DFT results

WC predicts that cubic Ag₃Pt in Pm3̄m, no. 221 (+2% uniaxial strain along [001]) has a lowest ω_opt(Γ) (< 0 if imaginary) of 113.2 cm^-1.
rev-vdW-DF2 predicts that trigonal AlGe₂InSr in P3m1, no. 156 has a DOS within ~0.2 eV of EF of 0.133 states/eV per atom.